First-principles data

a film of tetragonal Ni2B(101) on tetragonal AgGaS2(110) was studied in r²SCAN+rVV10 (remark: this method failed a lab check: work of separation), where its ideal work of separation equals 1.90 J m-2.
Within r²SCAN+rVV10 with HSE06 band edges, orthorhombic Ta3N5(001) on a cubic InAs(110) substrate is found to have a valence-band offset (Ta3N5 minus InAs) of -1.02 eV and a conduction-band offset (Ta3N5 minus InAs) of 0.926 eV.